Calculations on an H on metal at an O vacancy holding one H (charge +1) in amorphous multicomponent oxide with In, Ga and Zn cations in a mole ratio of 10:1:1 with r2SCAN (remark: such values missed their lab check, which had only other elements; a learned potential made the glass) yield a size of the quadrupole coupling C_Q of ²H (mean over 12 sites) of 0.049 MHz, a size of the quadrupole coupling C_Q of ²H (lowest of 12 sites) of 0.024 MHz, a size of the quadrupole coupling C_Q of ²H (highest of 12 sites) of 0.064 MHz and a scatter (1σ) of the size of the quadrupole coupling C_Q of ²H (over 12 sites) of 0.014 MHz. Calculations on an H on metal at an O vacancy holding one H (charge -1; with two electrons trapped on metals) in amorphous InGaO_x (In/Ga = 1/1) with LAK on r2SCAN geometries (remark: such values missed their lab check, which had only other elements; a learned potential made the glass; some sites may ionize in a larger cell; most sites are probably less stable than at charge +1) yield a size of the quadrupole coupling C_Q of ²H (mean over 10 sites) of 0.074 MHz, a size of the quadrupole coupling C_Q of ²H (lowest of 10 sites) of 0.050 MHz, a size of the quadrupole coupling C_Q of ²H (highest of 10 sites) of 0.097 MHz and a scatter (1σ) of the size of the quadrupole coupling C_Q of ²H (over 10 sites) of 0.015 MHz. Calculations on a hydroxyl's H at interstitial H (charge +1) in low-density amorphous InGaZnO₄ (5.24 g/cm³) with r2SCAN (remark: such values missed their lab check, which had only other elements; a learned potential made the glass; some sites aren't minima in HSE06; some sites include a lasting rearrangement of the glass) yield a size of the quadrupole coupling C_Q of ²H (mean over the 6 sites where its O is bonded to 2 In and 1 Zn) of 0.263 MHz, a size of the quadrupole coupling C_Q of ²H (mean over the 3 sites where its O is bonded to 1 In and 1 Ga) of 0.264 MHz, a size of the quadrupole coupling C_Q of ²H (mean over the 3 sites where its O is bonded to 1 In, 1 Ga and 1 Zn) of 0.271 MHz and a size of the quadrupole coupling C_Q of ²H (mean over the 3 sites where its O is bonded to 1 In and 2 Zn) of 0.288 MHz. With LAK on r2SCAN geometries, we obtain for an H on metal at an O vacancy holding one H (charge -1; with two electrons trapped on metals) in amorphous multicomponent oxide with In, Ga and Zn cations in a mole ratio of 4:1:1 (remark: such values missed their lab check, which had only other elements; a learned potential made the glass; most sites may ionize in a larger cell; some sites aren't minima in HSE06; some sites include a lasting rearrangement of the glass; most sites are probably less stable than at charge +1) a size of the quadrupole coupling C_Q of ²H (mean over 10 sites) of 0.061 MHz, a size of the quadrupole coupling C_Q of ²H (lowest of 10 sites) of 0.029 MHz, a size of the quadrupole coupling C_Q of ²H (highest of 10 sites) of 0.099 MHz and a scatter (1σ) of the size of the quadrupole coupling C_Q of ²H (over 10 sites) of 0.021 MHz. Calculations on an H on metal at interstitial H (charge -1) in amorphous multicomponent oxide with In, Ga and Zn cations in a mole ratio of 4:2:3 with HSE06 on r2SCAN geometries (remark: such values missed their lab check, which had only other elements; a learned potential made the glass; some sites include a lasting rearrangement of the glass; most sites probably have a lower form) yield a size of the quadrupole coupling C_Q of ²H (mean over 23 sites) of 0.057 MHz, a size of the quadrupole coupling C_Q of ²H (lowest of 23 sites) of 0.034 MHz, a size of the quadrupole coupling C_Q of ²H (highest of 23 sites) of 0.077 MHz, a scatter (1σ) of the size of the quadrupole coupling C_Q of ²H (over 23 sites) of 0.012 MHz, a size of the quadrupole coupling C_Q of ²H (mean over the 8 sites where it's bonded to 2 In) of 0.059 MHz and a size of the quadrupole coupling C_Q of ²H (mean over the 5 sites where it's bonded to 1 In and 1 Zn) of 0.066 MHz. With HSE06 on r2SCAN geometries, we obtain for an H on metal at an O vacancy holding one H (charge -1; with two electrons trapped on metals) in amorphous multicomponent oxide with In, Ga and Zn cations in a mole ratio of 3:1:2 (remark: such values missed their lab check, which had only other elements; a learned potential made the glass; most sites may ionize in a larger cell; some sites include a lasting rearrangement of the glass; most sites are probably less stable than at charge +1) a size of the quadrupole coupling C_Q of ²H (mean over 10 sites) of 0.062 MHz, a size of the quadrupole coupling C_Q of ²H (lowest of 10 sites) of 0.038 MHz, a size of the quadrupole coupling C_Q of ²H (highest of 10 sites) of 0.088 MHz, a scatter (1σ) of the size of the quadrupole coupling C_Q of ²H (over 10 sites) of 0.017 MHz, a size of the quadrupole coupling C_Q of ²H (mean over the 3 sites where it's bonded to 2 In) of 0.053 MHz and a size of the quadrupole coupling C_Q of ²H (mean over the 3 sites where it's bonded to 1 In and 1 Zn) of 0.074 MHz. With r2SCAN, we obtain for an H on metal at an O vacancy holding two H (charge 0) in In₂O₃ (amorphous) (remark: such values missed their lab check, which had only other elements; a learned potential made the glass; some sites aren't minima in HSE06; some sites include a lasting rearrangement of the glass) a size of the quadrupole coupling C_Q of ²H (mean over 8 sites) of 0.053 MHz, a size of the quadrupole coupling C_Q of ²H (lowest of 8 sites) of 0.045 MHz, a size of the quadrupole coupling C_Q of ²H (highest of 8 sites) of 0.068 MHz and a scatter (1σ) of the size of the quadrupole coupling C_Q of ²H (over 8 sites) of 0.007 MHz. Calculations on a hydroxyl's H at interstitial H (charge -1; with two electrons trapped on metals) in amorphous GaZnO_x (Ga/Zn = 1/1) with LAK on r2SCAN geometries (remark: such values missed their lab check, which had only other elements; a learned potential made the glass; some sites may ionize in a larger cell; most sites include a lasting rearrangement of the glass; most sites are probably less stable than at charge +1) yield a size of the quadrupole coupling C_Q of ²H (mean over 8 sites) of 0.237 MHz, a size of the quadrupole coupling C_Q of ²H (lowest of 8 sites) of 0.172 MHz, a size of the quadrupole coupling C_Q of ²H (highest of 8 sites) of 0.285 MHz and a scatter (1σ) of the size of the quadrupole coupling C_Q of ²H (over 8 sites) of 0.038 MHz. With HSE06 on r2SCAN geometries, we obtain for an H on metal at an O vacancy holding one H (charge -1; with two electrons trapped on metals) in amorphous In-Ga oxide (In:Ga = 1:5) (remark: such values missed their lab check, which had only other elements; a learned potential made the glass; some sites include a lasting rearrangement of the glass; most sites are probably less stable than at charge +1) a size of the quadrupole coupling C_Q of ²H (mean over 6 sites) of 0.083 MHz, a size of the quadrupole coupling C_Q of ²H (lowest of 6 sites) of 0.072 MHz, a size of the quadrupole coupling C_Q of ²H (highest of 6 sites) of 0.097 MHz and a scatter (1σ) of the size of the quadrupole coupling C_Q of ²H (over 6 sites) of 0.010 MHz. Calculations on an H on metal at interstitial H (charge -1) in amorphous multicomponent oxide with In, Ga and Zn cations in a mole ratio of 3:1:1 with r2SCAN (remark: such values missed their lab check, which had only other elements; a learned potential made the glass; most sites include a lasting rearrangement of the glass; most sites probably have a lower form) yield a size of the quadrupole coupling C_Q of ²H (mean over the 4 sites where it's bonded to 1 In and 1 Zn) of 0.049 MHz. Calculations on a hydroxyl's H at interstitial H (charge +1) in amorphous In-Ga oxide (In:Ga = 1:2) with LAK on r2SCAN geometries (remark: such values missed their lab check, which had only other elements; a learned potential made the glass; some sites include a lasting rearrangement of the glass) yield a size of the quadrupole coupling C_Q of ²H (mean over 8 sites) of 0.222 MHz, a size of the quadrupole coupling C_Q of ²H (lowest of 8 sites) of 0.157 MHz, a size of the quadrupole coupling C_Q of ²H (highest of 8 sites) of 0.288 MHz and a scatter (1σ) of the size of the quadrupole coupling C_Q of ²H (over 8 sites) of 0.043 MHz. Calculations on a hydroxyl's H at interstitial H (charge -1; with two electrons trapped on metals) in amorphous Ga-Zn oxide (Ga:Zn = 1:5) with r2SCAN (remark: such values missed their lab check, which had only other elements; a learned potential made the glass; some sites may ionize in a larger cell; most sites include a lasting rearrangement of the glass; most sites are probably less stable than at charge +1) yield a size of the quadrupole coupling C_Q of ²H (mean over 8 sites) of 0.237 MHz, a size of the quadrupole coupling C_Q of ²H (lowest of 8 sites) of 0.158 MHz, a size of the quadrupole coupling C_Q of ²H (highest of 8 sites) of 0.287 MHz and a scatter (1σ) of the size of the quadrupole coupling C_Q of ²H (over 8 sites) of 0.041 MHz.